* titanium palladium telluride (TiPdTe4) (space group No. 164), Pt_{Pd} center, substituted fraction x = 1/4: GGA-PBEsol (remark: doubtful: it includes the strain energy of another functional's geometry) substitution energy -0.22 eV
* AlIn3P2Sb2 (space group No. 1), Ga_{Al} center (next to 3 P and 1 Sb), substituted fraction x = 1/4: SCAN (remark: doubtful: it includes the strain energy of another functional's geometry) substitution energy 0.54 eV
* Sn4Si4CGe7 (space group No. 1), Ga_{Si} center (site 4 of 4), substituted fraction x = 1/8: PET-OMat-S (machine-learned potential) substitution energy 0.01 eV
* 4H-niobium diselenide (space group No. 187), As_{Se} center (site 4 of 4), substituted fraction x = 1/24: rev-vdW-DF2 substitution energy 1.56 eV